Formula	Functional	Remark	Formation energy E_f with respect to solid zinc and gaseous HF and H2 [eV]
ZnF* on W(110)	r2SCAN+rVV10//rev-vdW-DF2	the same calculation in rev-vdW-DF2 missed its lab check; some starts fell apart, so it may be short-lived	-1.37